Calculated properties

Formula  Space group  Case  Method  Remark  Result
TlGaO$_{2}$  Ima2  -  HSE06  -  computed direct gap E$_{g}$^dir 3.39 eV; computed E$_{gap}$ with SO coupling 3.06 eV
Cs$_{12}$Ag$_{6}$Bi$_{5}$AuCl$_{36}$  C2/m  -  HSE06  -  magnetic moment per atom 0.00 μB per atom
GaAl$_{3}$N$_{4}$  Cm  -  r2SCAN+rVV10  -  electron effective mass for density of states calculations 0.28 m₀; hole DOS mass 1.94 m₀; minimum energy separation to the next conduction band for states near the CBM 1.29 eV; electron effective mass in the lightest direction 0.28 m₀; largest principal value of the conduction-band effective mass tensor 0.30 m₀; splitting between the spin-up and spin-down conduction band minima 0.00 eV
Ca$_{10}$(CO$_{3}$)(PO$_{4}$)$_{6}$ (110) surface  P1  -  r²SCAN  -  specific surface energy 0.79 J/m^2
SrLa$_{2}$IrO$_{6}$ (011) surface  P2$_{1}$/c  -  r²SCAN  -  specific surface energy 1.09 J/m^2
GdAgMg$_{14}$Se$_{16}$  Fmm2  -  r²SCAN  -  ΔE$_{f}$ -1.31 eV atom⁻¹
In22 Mn1 S48 Sc8 Tc1  R3  -  r²SCAN  the magnetic order is undecided  magnetic moment per atom 0.03 μB per atom
In$_{2}$Se$_{5}$  P2$_{1}$2$_{1}$2$_{1}$  -  r2SCAN+rVV10  -  surface energy weighted by Wulff facet area fractions 0.31 J/m^2; surface area fraction of the dominant form on the equilibrium crystal shape 47 %; equilibrium crystal shape (ECS) flatness 1.75; elongation of the Wulff polyhedron 1.23; degree of sphericity of the equilibrium crystal habit 0.84; formation energy of a 5 nm nanoparticle -0.372 eV atom⁻¹
W$_{2}$TeSe$_{3}$  Cmce  -  G₀W₀@r2SCAN (with r2SCAN's spin-orbit coupling added)  -  computed min. direct gap (G0W0, incl. SOC) 1.29 eV; computed E$_{g}$,dir − E$_{g}$ (G0W0+SOC) 0.03 eV
Ge$_{2}$VO$_{6}$  P4$_{2}$/mnm  -  r2SCAN+U  -  max. atomic moment 0.82 μ_B; magnetic polarization J 0.00 T; E(lowest non-FM order) − E(FM) -8 meV per magnetic atom
Ir$_{2}$Pt$_{2}$Cu  P$\bar{3}$m1  -  r²SCAN  -  shear modulus μ 107 GPa; Young's modulus 285 GPa
LiBeGa$_{4}$As$_{5}$  I$\bar{4}$  -  HSEsol  -  magnetic moment per atom 0.00 μB per atom
Co$_{7}$Ga  Fm$\bar{3}$m  -  r²SCAN  -  shear modulus μ 64 GPa; Young's modulus 174 GPa
V$_{17}$S$_{32}$  P$\bar{3}$m1  -  r²SCAN  the magnetic order is undecided  magnetic moment per atom 0.43 μB per atom
Hg$_{3}$As$_{2}$Se$_{6}$  I$\bar{4}$3m  -  r2SCAN+rVV10  -  density 6.15 g/cm^3
SrIr$_{2}$O$_{6}$  P$\bar{3}$1m  -  r²SCAN  the magnetic order is undecided  magnetic moment per atom 0.00 μB per atom
NiRh$_{3}$Al$_{5}$O (118) surface  I$\bar{4}$m2  ISPIN = 1  r²SCAN  perhaps lowered by a distortion  specific surface energy 2.16 J/m^2
Ti$_{7}$Sn$_{3}$O$_{20}$  Cmmm  -  HSE06  -  computed bandgap energy 3.30 eV
KPt$_{2}$B  P4/mmm  -  r2SCAN+rVV10  -  density 8.43 g/cm^3; cohesion energy 5.09 eV atom⁻¹; DOS at the Fermi level 0.277 per eV per atom
CdBeSe2  Pna21  -  DD-r2SCANH with spin-orbit coupling  -  computed bandgap energy 3.17 eV
Rh$_{5}$CuIn$_{6}$ (001) surface  Pmmn  -  r²SCAN  on (001), nearest to Rh  r2SCAN activation energy for H$_{2}$ dissociation from the gas phase 0.12 eV
BiFe(BO$_{3}$)$_{2}$  R$\bar{3}$  -  HSE06  -  computed direct gap E$_{g}$^dir 3.22 eV; density 5.87 g/cm^3; decomposition energy (negative if stable) 25 meV atom⁻¹
Ti$_{8}$O$_{15}$  C2/m  -  r²SCAN  -  surface energy weighted by Wulff facet area fractions 0.58 J/m^2; surface area fraction of the dominant form on the equilibrium crystal shape 36 %; equilibrium crystal shape (ECS) flatness 1.96; elongation of the Wulff polyhedron 1.78; degree of sphericity of the equilibrium crystal habit 0.74; formation energy of a 5 nm nanoparticle -3.132 eV atom⁻¹
LuAu$_{3}$Sc$_{2}$O$_{6}$ (11$\bar{2}$0) surface  P6$_{3}$/mcm  -  r²SCAN  -  specific surface energy 0.85 J/m^2